* low-cristobalite SiO2(101) carrying 4.9 single (Q³) SiOH groups per 100 Å², reaction O-Al(acac)2* + H2O + H2O → O-Al(OH)(acac)* + Hacac + H2O (co-reactant's ligand exchange; following O-H* + Al(acac)3 → O-Al(acac)2* + Hacac; the grafted Al is bonded to one O of the surface), 1.63 nm² surface cell: RPBE//r²SCAN+rVV10 (remark: not checked against measurements) energy of co-adsorbing both molecules before reaction, negative if bound 0.01 eV, reaction energy after byproduct desorption, relative to the separated reactants 0.24 eV, E(separated products) − E(separated reactants) at the best site found -0.10 eV, net energy change for adsorption plus surface reaction, starting from separated reactants and excluding product desorption 0.89 eV, desorption energy of both gaseous products -0.64 eV
* gaseous GaMe(OMe), name: methoxo(methyl)gallium: G0W0@ωB97X-D3(BJ)//ωB97X-D3(BJ) (remark: not checked against measurements) vertical ionization energy from occupied level 13 (counted from the HOMO, degenerate levels as one) 30.0 eV
* adsorbate-free Mo (110) facet, Hf atom (bonded to O, H and 11 C, and to Mo of the surface) of intact adsorbed Hf(MeCp)2Me(OMe), coverage 0.65 × 10¹⁴ cm⁻²: PBEsol ΔSCF on r²SCAN+rVV10 geometries (remark: its lab check passed, but had no case like this; partly dissociated, with a bond stretched by over 18%; its calibration, in a metal, may not carry over; at best metastable, as a reacted form is lower; less sure for a transition metal in a compound) E_B(Hf 4f7/2) (E_F = 0, calibrated to one experimental line) 16.10 eV
* hydroxylated (0001) surface of α-Al2O3 with a bridging OH density of 15.3 nm⁻², N atom (in a molecule with no bond to the surface; bonded to H, C and N; donating an H bond to O) of intact adsorbed 1,2,4-triazole, coverage 0.73 × 10¹⁴ cm⁻²: r²SCAN+rVV10 bond distance R(N–H) 1.05 Å, bond distance R(N–C) 1.34 Å, d_N-N 1.35 Å, H-bond distance between its own H and the accepting O atom 1.62 Å, vertical distance above the highest heavy atom of the adsorbate-free surface 2.5 Å
* 4H-SiC, W_C center, 4H, C(h) site, q = +2, W off-site in an interstitial-vacancy-like geometry, no phonon-carrier scattering, n_def = 1e20 cm⁻³: HSE06 (partly with r²SCAN force constants) + T-matrix and Boltzmann transport (remark: the same calculation in r2SCAN missed its lab check on dopants that give free carriers; the defect's scattering is probably a little low; from a small supercell, whose images affect the defect strongly) defect contribution to the mean phonon scattering rate at 2 THz 12 ns⁻¹, defect contribution to the mean phonon scattering rate at 3 THz 65 ns⁻¹, defect contribution to the mean phonon scattering rate at 4 THz 220 ns⁻¹, defect contribution to the mean phonon scattering rate at 6 THz 280 ns⁻¹, defect contribution to the mean phonon scattering rate at 8 THz 240 ns⁻¹, defect contribution to the mean phonon scattering rate at 12 THz 200 ns⁻¹
* interfacial Sn at coincident Mo(110)/3C-SiC(111) (Si-terminated), areal solute density 1/0.84 nm⁻², commensurate 6:5 surface cells, θ = 19.5°, ε(SiC) = 2.3%, 0.2%: RPBE (remark: the same calculation in r2SCAN missed its lab check; an idealized interface, with no sites tried inside the SiC; includes a transfer of charge that parted faces wouldn't have) Rice-Wang embrittlement energy per solute atom, signed negative for embrittlers and positive for cohesion enhancers, solute ending up on the SiC fracture surface -2.23 eV
* substitutional fluorine impurity (F_O) in an amorphous oxide of In and Zn in the atomic ratio 1:3, on a fourfold-coordinated O site with Zn (1.98, 2.03, 2.04 Å) and In (2.06 Å) neighbors in the pristine host: DFT (r2SCAN) (remark: a learned potential made the glass; not checked against measurements; one site in one model) Fermi level, counted upwards from the conduction band minimum, at which the ion takes two electrons and parts into a neutral O vacancy and a distant ion (charge +1) 1.07 eV
* the reaction PtF6* + Si(CH3)3* → PtF5* + SiF(CH3)3* on Pt(111): harmonic transition-state theory on r²SCAN+rVV10//rev-vdW-DF2 (remark: the same calculation in rev-vdW-DF2 missed its lab check on barriers; the saddle is only one stage's, and another may be higher; DFT didn't follow the whole path) log10 of the reverse reaction rate per site in s⁻¹ at unit coverages and 300 °C -6.3
* zircon (ZrSiO4), La_Zr–V_O, energetically preferred configuration in each charge state: DFT (r2SCAN) (remark: one charge would lose its carrier to a band; not checked against measurements) (-/2-) level relative to the valence band maximum 5.35 eV, rate of change with pressure of E_T − E_V for the (-1/-2) level 17 meV/GPa, pressure dependence of the (-1/-2) level depth below E_C, d(E_C − E_T)/dP 11 meV/GPa
* ordered In0.25Al0.75P (P-43m, cubic), C_Al center, ordered phase of the alloy: hybrid DFT (HSE06) d_NN(C–P) at q = +1 1.98 Å, off-centre displacement of the C atom at charge +1 0.02 Å, d_NN(C–P) at q = 0 1.87 Å, off-centre displacement of the C atom at charge 0 0.56 Å, d_NN(C–P) at q = -1 1.83 Å, off-centre displacement of the C atom at charge -1 0.86 Å
* bare TiN(100), one impact of a neutral 5 eV H atom, incident along the normal, aimed at a point 0.1 Å from the highest Ti atom, on a line that passes 0.10 Å from Ti 0.2 Å below the top and 0.10 Å from N 2.2 Å below the top, slab at 0 K, at the moment of the greatest force on the projectile: r²SCAN molecular dynamics (remark: one trajectory, not a mean; leaves out the loss to the electrons, which may be larger) projectile force F_proj 29.1 eV/Å, distance r from the incident particle to the nearest Ti atom 1.03 Å, signed depth of the projectile from the uppermost host atom (positive downward) -0.86 Å, kinetic energy of the projectile 0.11 eV
* Ge, P_Ge–V_Ge, at the measured lattice, charge -2, spin 1/2, about Cs symmetry, nucleus: Ge with 4 Ge at 2.46 to 2.51 Å, 4.43 Å from the atom with the most spin, mean of 2 alike: hybrid DFT (HSE06) (remark: probably depends on the cell's size; sensitive to the k-mesh; the isotropic part lacks core polarization) ⁷³Ge Fermi contact hyperfine interaction -7.46 MHz, ⁷³Ge axial hyperfine parameter b (defined by A∥ = a + 2b) -0.86 MHz
* amorphous In-Zn-O with In:Zn = 1:2, O atom (bonded to 2 In and 2 Zn; 4.00 Å from the defect) at interstitial H (charge -1; as a hydroxyl; nearest metals Zn at 2.5 Å, Zn at 2.6 Å, Zn at 2.7 Å, Zn at 2.8 Å and Zn at 2.9 Å): DFT (r2SCAN) (remark: such values missed their lab check; a learned potential made the glass; it may ionize in a larger cell; metals trap two of the electrons, and in HSE06 such forms are almost never as stable as charge +1; includes a lasting rearrangement of the glass) nuclear quadrupole coupling constant C_Q of ¹⁷O -3.08 MHz, quadrupolar asymmetry parameter η_Q 0.72
* wurtzite GaN (P63mc), F on N's site next to Sc on Ga's site, charge +2: DFT (r2SCAN) (remark: such values missed their lab check, which had only other elements) Ga 2p ΔBE (initial state, defective minus perfect crystal, 3-atom average at 2.7 Å from the defect center) 1.60 eV, initial-state Ga 2p BE shift vs. pristine bulk (one atom, 3.4 Å from defect center) 0.68 eV
* breaking of the In-P bond in a cluster model of InP, In(OH)2(H2O)-PH2, on reaction with HBr in the aqueous phase, pathway with the new ligand coordinating to the metal first, 3 additional explicit waters, preformed etchant complex at 1 mol/L: PBE0-D3(BJ)/SMD//B3LYP-D4 (remark: this method missed its lab check; includes the metal's uptake of water; the metal may hold too few waters) relative Gibbs energy of intermediate 1 (bond intact, new group other than H2O on the metal center, 25 °C, separated reactants = 0) -71.9 kJ/mol, G_rel of the 2nd TS (3 H transfers, T = 25 °C, zero at isolated reactants) 4.7 kJ/mol, G_rel of intermediate 2 after coordination of a new non-water ligand to the metal and before bond cleavage (25 °C, reference: separated reactants) -30.5 kJ/mol
* clean InP(110) surface, neutral B atom on In's site, surface cell area 1.47 nm²: r²SCAN+rVV10 net Bader charge on the B atom in the outermost atomic layer 0.43 e, Bader charge of B in the first subsurface layer 0.54 e, B Bader charge, third atomic layer 0.54 e, q_Bader(B), fourth atomic layer 0.55 e, Bader charge of B in the sixth atomic layer 0.54 e